Task: estimate the DFT (r2SCAN) result for bulk AlAs (F-43m) in which Cd substitutes for 6.25% of the Al (N_Cd = 1.4×10²¹ cm⁻³) (periodic array of neutral dopants, at the undoped r2SCAN lattice, site symmetry -43m) (remark: not checked against measurements).
Answer: average bond length around Cd 2.594 Å, magnitude of the Cd off-centring from the lattice site 0.00 Å and average nearest-neighbor distance of the replaced atom in the undoped crystal 2.459 Å